{"compound": "molybdenum monocarbide (MoC)", "space_group": "P-6m2, #187", "system": "point defect Cu_Mo, rich limits from the elemental reference phases or the onset of spontaneous vacancy formation, neglecting secondary compound phases", "method": "DFT-r2SCAN", "remark": "not checked against measurements", "heat of solution of bulk copper at the Mo-rich limit [eV]": 4.16, "heat of solution of bulk copper at the C-rich limit [eV]": 3.73}
{"compound": "amorphous SiO2", "system": "one H2 molecule, at one cell's lowest site, centred 3.22 Å from the nearest atom of the undisturbed glass, closest contact H to O 2.97 Å", "method": "rev-vdW-DF2 on r2SCAN+rVV10 geometries", "remark": "not checked against measurements; a learned potential made the glass", "solution energy E_sol (gas-phase reference, negative = bound) [eV]": -0.14}
{"compound": "WC", "space_group": "P-6m2, hexagonal", "system": "Mn atom occupying a C lattice site, chemical potentials bounded by the elemental phases or spontaneous vacancy formation, competing compounds not considered", "method": "DFT-r2SCAN", "remark": "not checked against measurements", "heat of solution of bulk manganese at the W-rich limit [eV]": 5.22, "heat of solution of bulk manganese at the C-rich limit [eV]": 5.68}
{"compound": "molybdenum phosphide (MoP)", "space_group": "P-6m2, #187", "system": "point defect Cu_P", "method": "optB86b-vdW on r2SCAN geometries", "remark": "not checked against measurements", "dissolution energy of Cu with elemental bulk Cu and P as reference states [eV]": 2.53}
{"compound": "extra Cd atom in OSG (SiCOH) in which one quarter of the bridges are CH2", "system": "charge state q = +2, electron chemical potential at midgap, average over the cells' most stable sites", "method": "DD-PBE0 on r2SCAN geometries", "remark": "not checked against measurements; the glass is a bond-switching model", "solution energy relative to a free cadmium atom [eV]": 2.49}
{"compound": "La atom inserted into amorphous TiN", "system": "initially placed in the largest voids and relaxed, averaged over sites", "method": "RPBE on r2SCAN geometries", "remark": "not checked against measurements; a learned potential made the glass; the glass settled further at some sites", "dissolution energy relative to bulk La [eV]": -0.18}
{"compound": "cobalt aluminide (CoAl)", "space_group": "Pm-3m, #221", "system": "point defect B_i, B in its ground-state site, adjacent to 2 Co and 4 Al, alpha-rhombohedral boron as the reference state", "method": "DFT-r2SCAN", "remark": "not checked against measurements; run without spin, though r2SCAN would give the crystal moments", "dissolution energy neglecting zero-point vibrations [eV]": 3.45}
{"compound": "Cu atom inserted into amorphous WSi2", "system": "initially placed in the largest voids and relaxed, averaged over sites", "method": "DFT-r2SCAN", "remark": "not checked against measurements; a learned potential made the glass", "dissolution energy relative to bulk Cu [eV]": 0.04}
{"compound": "Si-rich a-SiN:H (13% H) containing one added Zn atom", "system": "in the 0 charge state, mean over the most stable site of each cell", "method": "PBEsol on r2SCAN geometries", "remark": "not checked against measurements; the glass is a bond-switching model", "dissolution energy relative to bulk Zn [eV]": 1.05, "solution energy relative to a free zinc atom [eV]": -0.53}
{"compound": "excess Mo atom dissolved in OSG (SiCOH) with 1 methyl : 3 Si", "system": "in the 0 charge state, mean over the most stable site of each cell", "method": "DD-PBE0 on r2SCAN geometries", "remark": "not checked against measurements; the glass is a bond-switching model", "solution energy relative to a free molybdenum atom [eV]": -0.30}
{"compound": "tantalum (Ta)", "space_group": "Im-3m, #229", "system": "point defect Si_Ta", "method": "RPBE on r2SCAN geometries", "remark": "not checked against measurements", "dissolution energy of Si, referenced to bulk Si [eV]": -0.44}
{"compound": "borosilicate glass with 4 B per 15 Si and one extra Mo atom", "system": "in the 0 charge state, mean over the most stable site of each cell", "method": "DFT-r2SCAN", "remark": "not checked against measurements; the glass is a bond-switching model", "dissolution energy relative to bulk Mo [eV]": 5.00, "solution energy relative to a free molybdenum atom [eV]": -0.62}
{"compound": "an extra Ru atom in amorphous Al2SiO5", "system": "charge +3, Fermi level at mid-gap, mean over cells' lowest sites", "method": "DFT-r2SCAN", "remark": "not checked against measurements; a learned potential made the glass", "dissolution energy relative to bulk Ru [eV]": 5.98, "solution energy relative to a free ruthenium atom [eV]": -0.29}
{"compound": "single Ru atom inserted into an amorphous SiCN:H network with 21 at.% H", "system": "charge state q = +3, electron chemical potential at midgap, average over the cells' most stable sites", "method": "DFT-r2SCAN", "remark": "not checked against measurements; the glass is a bond-switching model; the guest binds to a flaw of the glass in some cells; the glass settled further in some cells", "dissolution energy relative to bulk Ru [eV]": 5.08, "solution energy relative to a free ruthenium atom [eV]": -1.20}
{"compound": "borophosphosilicate glass with a 3:2:14 molar ratio of boron to phosphorus to silicon (model composition Si28B6P4O75)", "system": "one H2O molecule, lowest-energy interstitial site of one cell, centre 2.81 Å from the nearest pristine host atom, shortest contact with the host H···O 1.88 Å", "method": "r2SCAN+rVV10", "remark": "not checked against measurements; the glass is a bond-switching model", "solution energy E_sol (gas-phase reference, negative = bound) [eV]": -0.71, "solution-energy zero-point correction ΔE_ZPE [eV]": 0.10}
{"compound": "copper dialuminide (CuAl2)", "space_group": "I4/mcm, #140", "system": "point defect Au_Cu, rich limits from the elemental reference phases or the onset of spontaneous vacancy formation, neglecting secondary compound phases", "method": "DFT-r2SCAN", "remark": "not checked against measurements", "heat of solution of bulk gold at the Cu-rich limit [eV]": 0.00, "heat of solution of bulk gold at the Al-rich limit [eV]": -0.47}
{"compound": "Rh atom inserted into amorphous HfSiO4", "system": "charge state q = +2, electron chemical potential at midgap, average over the cells' most stable sites", "method": "HSE06 on r2SCAN geometries", "remark": "not checked against measurements; a learned potential made the glass", "solution energy relative to a free rhodium atom [eV]": -2.42}
{"compound": "IrAl", "space_group": "Pm-3m, #221", "system": "point defect O_i, O absorbed from O2 gas into its preferred site, coordinated to 2 Al and 2 Ir", "method": "RPBE on rescaled r2SCAN geometries", "remark": "not checked against measurements; the real crystal is probably full of vacancies, unlike this ideal one", "dissolution energy neglecting zero-point vibrations [eV]": 1.17, "impurity solution energy after r2SCAN zero-point correction [eV]": 1.23}
{"compound": "a-C:H network whose H atomic fraction is 36% (represented by C96H54)", "system": "one triplet O2 molecule, lowest-energy interstitial site of one cell, centre 2.88 Å from the nearest pristine host atom, shortest contact with the host O···H 2.67 Å", "method": "PBE0-D3(BJ) on r2SCAN+rVV10 geometries", "remark": "not checked against measurements; the glass is a bond-switching model; the search can miss sites where the gas takes an electron or reacts; another electronic state may be lower", "solution energy E_sol (gas-phase reference, negative = bound) [eV]": -0.24}
{"compound": "hafnium nitride (HfN)", "space_group": "Fm-3m, #225", "system": "point defect Si_Hf", "method": "PBEsol on r2SCAN geometries", "remark": "not checked against measurements", "dissolution energy of Si with elemental bulk Si and Hf as reference states [eV]": 4.51}
{"compound": "Al atom inserted into amorphous MgSiO3", "system": "charge state q = +1, electron chemical potential at midgap, average over the cells' most stable sites", "method": "PBEsol on r2SCAN geometries", "remark": "not checked against measurements; a learned potential made the glass", "dissolution energy relative to bulk Al [eV]": -0.86, "solution energy relative to a free aluminum atom [eV]": -4.67}
{"compound": "tungsten mononitride (WN)", "space_group": "Pm-3m, #221", "system": "point defect Co_W", "method": "PBEsol on r2SCAN geometries", "remark": "not checked against measurements", "dissolution energy of Co with elemental bulk Co and W as reference states [eV]": 2.23}
{"compound": "palladium silicide (Pd2Si)", "space_group": "P-62m, #189", "system": "fluorine trapped by the silicon vacancy, the lowest of the inequivalent Si sites, F next to 1 Si, host Si displaced off the lattice sites, including the vacancy's formation, F taken from F2 gas, removed Si referred to the pure element", "method": "DFT-r2SCAN", "remark": "not checked against measurements", "dissolution energy neglecting zero-point vibrations [eV]": 0.31, "E_sol (with ZPE) [eV]": 0.32}
{"compound": "rhodium interstitial in hydrogenated silicon nitride glass (SiN:H), 20 at.% hydrogen", "system": "charge state q = +2, electron chemical potential at midgap, average over the cells' most stable sites", "method": "DD-PBE0 on r2SCAN geometries", "remark": "not checked against measurements; the glass is a bond-switching model; the glass settled further in some cells; the guest binds to a flaw of the glass in some cells", "solution energy relative to a free rhodium atom [eV]": -1.26}
{"compound": "Cu", "space_group": "Fm-3m", "system": "interstitial S, most stable site, S next to 6 Cu, S taken from H2S with release of H2", "method": "DFT-r2SCAN", "remark": "not checked against measurements", "dissolution energy neglecting zero-point vibrations [eV]": 2.90, "E_sol (with ZPE) [eV]": 2.83}
{"compound": "an extra Cu atom in silicon-rich hydrogenated amorphous silicon nitride (SiN:H) with 13% H", "system": "charge -1, Fermi level at mid-gap, mean over cells' lowest sites", "method": "DFT-r2SCAN", "remark": "not checked against measurements; the glass is a bond-switching model; the guest binds to a flaw of the glass in some cells", "dissolution energy relative to bulk Cu [eV]": 1.77, "solution energy relative to a free copper atom [eV]": -2.13}
{"compound": "one additional Al atom in an H-free amorphous SiOC network with 9% C", "system": "charge state q = +3, electron chemical potential at midgap, average over the cells' most stable sites", "method": "HSE06 on r2SCAN geometries", "remark": "not checked against measurements; the glass is a bond-switching model", "solution energy relative to a free aluminum atom [eV]": -0.72}
{"compound": "Sn atom inserted into amorphous Al2O3", "system": "charge state q = +3, electron chemical potential at midgap, average over the cells' most stable sites", "method": "DFT-r2SCAN", "remark": "not checked against measurements; a learned potential made the glass", "dissolution energy relative to bulk Sn [eV]": 3.05, "solution energy relative to a free tin atom [eV]": -0.08}
{"compound": "amorphous HfO2", "system": "one Ar atom, at one cell's lowest site, centred 2.34 Å from the nearest atom of the undisturbed glass, closest contact Ar to O 2.57 Å", "method": "r2SCAN on r2SCAN+rVV10 geometries", "remark": "not checked against measurements; a learned potential made the glass; bonds of the glass change", "solution energy E_sol (gas-phase reference, negative = bound) [eV]": 1.93}
{"compound": "K atom inserted into amorphous W2N", "system": "initially placed in the largest voids and relaxed, averaged over sites", "method": "RPBE on r2SCAN geometries", "remark": "not checked against measurements; a learned potential made the glass", "dissolution energy relative to bulk K [eV]": 1.72}
{"compound": "TiSi2", "space_group": "Fddd", "system": "Zn on Si's site", "method": "DFT-r2SCAN", "remark": "not checked against measurements", "dissolution energy of Zn with elemental bulk Zn and Si as reference states [eV]": 1.07}
{"compound": "Mo2C", "space_group": "Pbcn", "system": "Cu on Mo's site", "method": "RPBE on r2SCAN geometries", "remark": "not checked against measurements", "dissolution energy of Cu with elemental bulk Cu and Mo as reference states [eV]": 1.68}